DFT results

zinc blende SiGe, Ir(Si), an ordered alloy, charge 0, spin 1/2, about C3v symmetry, nucleus: Ge with 4 Si at 2.40 to 2.41 Å, 6.13 Å from the atom with the most spin, mean of 3 alike by HSE06 (remark: the isotropic part lacks core polarization) -> ⁷³Ge hyperfine principal value A_1 (ordered by increasing magnitude) -6.44 MHz, ⁷³Ge hyperfine principal value A_2 (ordered by magnitude) -6.57 MHz, principal ⁷³Ge HFCC of greatest magnitude -9.31 MHz
diamond cubic Si (space group Fd-3m, cubic), Ge(Si)-Te(Si), charge +1, spin 1/2, about C3v symmetry, nucleus: Ge with 3 Si at 2.37 to 2.38 Å and 1 Te at 2.73 Å, part of the defect and with the most spin by HSE06 (remark: probably depends on the cell's size; sensitive to the k-mesh; rough, as it's sensitive to the k-mesh; the isotropic part lacks core polarization) -> ⁷³Ge hyperfine principal value A_1 (ordered by increasing magnitude) 2.07 MHz, ⁷³Ge hyperfine principal value A_2 (ordered by magnitude) 2.07 MHz, principal ⁷³Ge HFCC of greatest magnitude -11.5 MHz
diamond-cubic Ge, Bi(Ge)-C(Ge), at the measured lattice, charge 0, spin 1/2, about C3v symmetry, nucleus: Ge with 3 Ge at 2.43 Å and 1 Bi at 2.72 Å, 4.47 Å from the atom with the most spin, mean of 3 alike by HSE06 (remark: the isotropic part lacks core polarization) -> ⁷³Ge hyperfine principal value A_1 (ordered by increasing magnitude) -14.6 MHz, ⁷³Ge hyperfine principal value A_2 (ordered by magnitude) -15.0 MHz, principal ⁷³Ge HFCC of greatest magnitude -26.2 MHz
A-type La2O3, Ge(La)-H(i), charge +1, spin 1/2, about Cs symmetry, nucleus: Ge with 4 O at 1.86 to 1.93 Å, part of the defect and with the most spin by HSE06 (remark: this charge is never the stable one; the isotropic part lacks core polarization) -> ⁷³Ge hyperfine principal value A_1 (ordered by increasing magnitude) -569 MHz, ⁷³Ge hyperfine principal value A_2 (ordered by magnitude) -569 MHz, principal ⁷³Ge HFCC of greatest magnitude -607 MHz
tetragonal GeO2, Mo(Ge), charge +1, spin 1/2, about D2h symmetry, nucleus: Ge with 6 O at 1.85 to 1.92 Å, 2.94 Å from the atom with the most spin, mean of 2 alike by HSE06 (remark: the isotropic part lacks core polarization) -> ⁷³Ge hyperfine principal value A_1 (ordered by increasing magnitude) -43.8 MHz, ⁷³Ge hyperfine principal value A_2 (ordered by magnitude) -44.1 MHz, principal ⁷³Ge HFCC of greatest magnitude -46.7 MHz
monoclinic ZrO2 (space group P21/c), Al on Zr's site next to Ge on Zr's site, charge 0, spin 1/2, about C1 symmetry, nucleus: Ge with 4 O at 1.80 to 1.83 Å, part of the defect, 2.7 Å from the atom with the most spin by HSE06 (remark: a lower, rearranged state exists; the isotropic part lacks core polarization) -> ⁷³Ge hyperfine principal value A_1 (ordered by increasing magnitude) 3.32 MHz, ⁷³Ge hyperfine principal value A_2 (ordered by magnitude) 3.53 MHz, principal ⁷³Ge HFCC of greatest magnitude 3.90 MHz
wurtzite GaN (space group P63mc), Ca on Ga's site next to Ge on Ga's site, charge +1, spin 1/2, about C1 symmetry, nucleus: Ge with 4 N at 1.83 to 1.89 Å, part of the defect, 4.92 Å from the atom with the most spin by HSE06 (remark: the isotropic part lacks core polarization) -> ⁷³Ge hyperfine principal value A_1 (ordered by increasing magnitude) 0.07 MHz, ⁷³Ge hyperfine principal value A_2 (ordered by magnitude) 0.13 MHz, principal ⁷³Ge HFCC of greatest magnitude 0.14 MHz